optB86b-vdW on r²SCAN geometries gives Mo diffusion via vacancies in divanadium nitride (V2N) [P-31m] (on V's site, paired with a vacancy of V, rich limits set by the pure elements or spontaneous vacancies, ignoring other compounds) (remark: the same calculation in r2SCAN missed its lab check; a lower path may be missing; diffusion in real samples may be far faster) a Q with thermal equilibrium vacancies (V-rich limit) of 5.27 eV and a Q with thermal equilibrium vacancies (N-rich limit) of 3.62 eV. RPBE on r²SCAN geometries gives Nb diffusion via vacancies in iridium monosilicide (IrSi) [Pnma] (on Ir's site, paired with a vacancy of Ir, axes b < a < c, rich limits set by the pure elements or spontaneous vacancies, ignoring other compounds) (remark: the same calculation in r2SCAN missed its lab check; an upper bound; diffusion in real samples may be far faster) a Q with thermal equilibrium vacancies (Ir-rich limit) of 4.30 eV and a Q with thermal equilibrium vacancies (Si-rich limit) of 2.97 eV. DFT (r2SCAN) gives Zn migration by the vacancy mechanism in OsAl [Pm-3m] (on Os's site, paired with a vacancy of Os, rich limits set by the pure elements or spontaneous vacancies, ignoring other compounds) (remark: this method missed its lab check; an upper bound; diffusion in real samples may be far faster) a Q with thermal equilibrium vacancies (Os-rich limit) of 4.26 eV and a Q with thermal equilibrium vacancies (Al-rich limit) of 3.37 eV. DFT (r2SCAN) gives Li diffusion via vacancies in tantalum nitride (TaN) [P-62m] (on Ta's site, paired with a vacancy of Ta, rich limits set by the pure elements or spontaneous vacancies, ignoring other compounds) (remark: this method missed its lab check; may not be converged with the cell's size; a structure wasn't relaxed in its final electronic state; diffusion in real samples may be far faster) a Q with thermal equilibrium vacancies (Ta-rich limit) of 7.42 eV and a Q with thermal equilibrium vacancies (N-rich limit) of 4.72 eV. optB86b-vdW on r²SCAN geometries gives the K–vacancy pair moving on the Ti sublattice in Ti2CN [I41/amd] (an ordered alloy) (remark: the same calculation in r2SCAN missed its lab check; diffusion in real samples may be far faster) a diffusion activation energy at the equilibrium vacancy concentration, bulk Ti reference of 9.82 eV. optB86b-vdW on r²SCAN geometries predicts that Ru diffusion via vacancies in ScAl intermetallic [Pm-3m] (on Al's site, paired with a vacancy of Al, rich limits set by the pure elements or spontaneous vacancies, ignoring other compounds) (remark: the same calculation in r2SCAN missed its lab check; the whole cell distorts, so it may depend on the cell's size; an upper bound; diffusion in real samples may be far faster) has a Q with thermal equilibrium vacancies (Sc-rich limit) of 2.99 eV and a Q with thermal equilibrium vacancies (Al-rich limit) of 3.94 eV. PBEsol on r²SCAN geometries gives Re diffusion via vacancies in Ni2Al3 intermetallic [P-3m1] (on Al's site, paired with a vacancy of Al, rich limits set by the pure elements or spontaneous vacancies, ignoring other compounds) (remark: the same calculation in r2SCAN missed its lab check; diffusion in real samples may be far faster) a Q with thermal equilibrium vacancies (Ni-rich limit) of 3.15 eV and a Q with thermal equilibrium vacancies (Al-rich limit) of 4.18 eV. optB86b-vdW on r²SCAN geometries predicts that Ca diffusion via vacancies in Ru2Al3 intermetallic [I4/mmm] (on Ru's site, paired with a vacancy of Ru, rich limits set by the pure elements or spontaneous vacancies, ignoring other compounds) (remark: the same calculation in r2SCAN missed its lab check; diffusion in real samples may be far faster) has a Q with thermal equilibrium vacancies (Ru-rich limit) of 4.61 eV and a Q with thermal equilibrium vacancies (Al-rich limit) of 2.94 eV. RPBE on r²SCAN geometries predicts that Ir migration by the vacancy mechanism in MoC [P-6m2] (on C's site, paired with a vacancy of C, rich limits set by the pure elements or spontaneous vacancies, ignoring other compounds) (remark: the same calculation in r2SCAN missed its lab check; may not be converged with the cell's size; an upper bound; diffusion in real samples may be far faster) has a Q with thermal equilibrium vacancies (Mo-rich limit) of 3.31 eV and a Q with thermal equilibrium vacancies (C-rich limit) of 3.68 eV. DFT (r2SCAN) predicts that Re diffusion via vacancies in trimolybdenum silicide (Mo3Si) [Pm-3n] (on Mo's site, paired with a vacancy of Mo, rich limits set by the pure elements or spontaneous vacancies, ignoring other compounds) (remark: this method missed its lab check; diffusion in real samples may be far faster) has a Q with thermal equilibrium vacancies (Mo-rich limit) of 5.17 eV and a Q with thermal equilibrium vacancies (Si-rich limit) of 4.73 eV. PBEsol on r²SCAN geometries predicts that W diffusion via vacancies in nickel disilicide (NiSi2) [Fm-3m] (on Ni's site, paired with a vacancy of Ni, rich limits set by the pure elements or spontaneous vacancies, ignoring other compounds) (remark: the same calculation in r2SCAN missed its lab check; diffusion in real samples may be far faster) has a Q with thermal equilibrium vacancies (Ni-rich limit) of 5.58 eV and a Q with thermal equilibrium vacancies (Si-rich limit) of 4.23 eV. RPBE on r²SCAN geometries predicts that Na migration by the vacancy mechanism in TiC [Fm-3m] (on Ti's site, paired with a vacancy of Ti, rich limits set by the pure elements or spontaneous vacancies, ignoring other compounds) (remark: the same calculation in r2SCAN missed its lab check; a lower path may be missing; diffusion in real samples may be far faster) has a Q with thermal equilibrium vacancies (Ti-rich limit) of 6.02 eV and a Q with thermal equilibrium vacancies (C-rich limit) of 5.52 eV.